Calculated properties

DFT-r2SCAN gives Mg substituting for Ti at the (113) twin boundary in C54 TiSi2 (1.4 solute atoms per nm², with a the shortest axis and c the longest) a closest Mg-Si approach of 2.60 Å, a closest Mg-Ti approach of 3.15 Å, a Bader-analysis charge state of the magnesium solute (negative = electrons gained) of 1.59 e and an increase in normal expansion over the pure, solute-free grain boundary of 0.06 Å.